Crystal, Symmetry, System, Theory, Remark, Mass-weighted displacement ΔQ between charge states -1 and -2 [amu^½ Å], Peak atomic displacement for the -1/-2 charge-state pair [Å]
cubic Y2O3, Ia-3, "Sn at the Y position (Sn_Y), Y site type: 6 × O at mean 2.28 Å, spin polarization 0 μB at q = -1 and 1 μB at q = -2", DFT (r2SCAN), one charge is never the lowest (negative U), 5.02, 0.36